Computed values

Sn₂GeSi₉ [P3m1]
functional: LDA
density of states within about 0.4 eV of the Fermi level: 0.111 states/eV per atom

BeAg₂SnS₄ [I4̄2m]
functional: PBEsol
calculated band gap: 0.27 eV

Ta₂CAs [R3m]
functional: PBEsol
elastic Debye temperature: 429.4 K

Rh₂PdAl [I4/mmm]
functional: LDA
volume: 13.5 Å³/atom